Computed values

compound  space group  case  method  surface energy per unit area [J m-2]  observed
V₆MnGa(110) surface  Pm-3  outermost layer a half layer of V, subsurface 2 V and MnGa  r2SCAN  2.7  -
WO3  Pbcn  (101) surface, ending in 0.5 W (out of WO) over W0.5O (out of WO), 2 O, 2 O, WO, WO and 2 O  r2SCAN  0.7  -
ReAl6  Cmcm  (110) surface, ending in Al over 2 Al  r2SCAN  1.4  -
InSb₃S₆(001) surface  P2₁/m  outermost layer S, subsurface Sb and S  r2SCAN+rVV10  0.2  -
Bi2AlSe2BrCl4  P-1  (010) surface, ending in Cl over half a plane of Br and Bi  r2SCAN+rVV10  0.3  -
Zr₅Sn₃S(11-22) surface  P6₃/mcm  outermost layer Sn, subsurface 2 Zr  r2SCAN  1.4  -
La3CoGaS7  P63  (11-20) surface, ending in half a plane of S over half a plane of Co2Ga2S2, half a plane of S, La, 2 S, S, LaS, La, La, LaS, S, 2 S, La and 2 S  r2SCAN  0.8  -
BaGd2O4  Fd-3m  (110) surface, ending in half a plane of Gd over O  r2SCAN  1.3  -
C₈H₁₈Cu₃N₁₂O₆S₂(001) surface  P-1  outermost layer H, subsurface H, H, C and N  r2SCAN+rVV10  0.1  -
Nb3B3C  Cmcm  (001) surface, ending in Nb3B3C over Nb3B3C  r2SCAN  3.1  -
BaRh2B2  I4/mmm  (001) surface, ending in half a plane of Ba over B  r2SCAN  0.9  -
LaMg₄Rh(101) surface  Pmma  outermost layer a half layer of Mg, subsurface La  r2SCAN  0.9  -
Ta3Si  P42/n  (001) surface, ending in Ta over Ta and TaSi  r2SCAN  3.0  -
Cs3NaPt2(CN)8·3H2O  C2/c  (11-1) surface, ending in N over C, NH, Cs (out of CsC), C, H, Pt (out of PtN), half a plane of C2O2, N (out of PtN), C (out of CsC), Cs, N and H  r2SCAN+rVV10  0.3  -
K3CeP2S8  P21/c  (100) surface, ending in P over 2 S  r2SCAN+rVV10  0.6  -
Ti₃Mn₂Cu(101) surface  P4/mmm  outermost layer TiMn, subsurface TiCu  r2SCAN  1.9  -
Ba4Ti3O10  I4/mmm  (100) surface, ending in Ba4Ti3O10 over Ba4Ti3O10  r2SCAN  1.1  -
GdPS(101) surface  Pnma  outermost layer Gd, subsurface Gd and S  r2SCAN  0.7  -
niobium tetratelluride(100) surface  P4/mcc  outermost layer Te, subsurface Te and Nb  r2SCAN+rVV10  0.3  -
Sc₃RuRh₂Ge₃(010) surface  Amm2  outermost layer Sc, subsurface Ge  r2SCAN  2.1  -
Ru₂VGa(100) surface  Fm-3m  outermost layer a half layer of Ru, subsurface VGa  r2SCAN  3.1  -
MgAlCrO₄ spinel(013) surface  Imma  outermost layer a half layer of Cr, subsurface 2 O  r2SCAN+U  2.1  -
SbSe₂(010) surface  C2/m  outermost layer SbSe₂, subsurface SbSe₂  r2SCAN+rVV10  0.4  -
wurtzite InP  P63mc  (21-30) surface, ending in InP over InP  r2SCAN+rVV10  0.8  InP (F-43m): surface energy = 0.86 J/m² (single crystal, (110) face, indentation bend fracture)